{"formula": "Nb4Ti4Ru4Al3Ga", "sg": "P-43m", "xc": "MS-PBEl", "net magnetic moment μ [μB/atom]": 0.5}
{"formula": "Ti3Co4", "sg": "I4/mmm", "xc": "GGA-PBEsol", "net magnetic moment μ [μB/atom]": 0.6}
{"formula": "ZnCrSi4O10", "sg": "P4/ncc", "xc": "HSE", "net magnetic moment μ [μB/atom]": 0.2}
{"formula": "LuVO3 perovskite", "case": "at 15 GPa", "xc": "HSE", "net magnetic moment μ [μB/atom]": 0.4}
{"formula": "RhCo7", "sg": "Fm-3m", "case": "+4.5% biaxial strain in the (001) plane", "xc": "r²SCAN", "net magnetic moment μ [μB/atom]": 1.8}
{"formula": "RuGaF6", "sg": "R-3", "xc": "HSE", "net magnetic moment μ [μB/atom]": 0.1}
{"formula": "cesium vanadium trichloride", "sg": "P6_3/mmc", "xc": "PBEsol+SOC", "net magnetic moment μ [μB/atom]": 0.5}
{"formula": "CoCrRhSe4", "sg": "Cm", "xc": "r²SCAN", "net magnetic moment μ [μB/atom]": 0.6}